Cr2Ru3Rh3Zn4 (Pmmm), 2 + 2 superlattice by PBEsol (remark: doubtful) → density of states within about 0.4 eV of the Fermi level 0.898 states/eV per atom, largest spin moment on one atom 1.938 μB
Ba2Pt2InSnGe4 (P4mm), 2 + 2 superlattice by r²SCAN → density of states within about 0.4 eV of the Fermi level 0.345 states/eV per atom
Sc4AuCuAgCd (R-3m), 2 + 2 superlattice by r²SCAN+D3(BJ) → density of states within about 0.4 eV of the Fermi level 0.749 states/eV per atom
Hf4C (Pm-3m) by LDA → density of states within about 0.4 eV of the Fermi level 1.091 states/eV per atom
1T-LiTiS2 (P-3m1) by LDA → density of states within about 0.4 eV of the Fermi level 0.502 states/eV per atom
NiAs-type TiS by N12 → density of states within about 0.4 eV of the Fermi level 0.537 states/eV per atom
Ni3Cd (P63/mmc) by HSE03 → density of states within about 0.4 eV of the Fermi level 0.498 states/eV per atom, spin polarisation near the Fermi level -45.60 %, largest spin moment on one atom 0.787 μB
CaCoAuSiGe (Imm2), 1 + 1 superlattice by HSEsol → density of states within about 0.4 eV of the Fermi level 0.287 states/eV per atom, spin polarisation near the Fermi level -9.01 %, largest spin moment on one atom 1.931 μB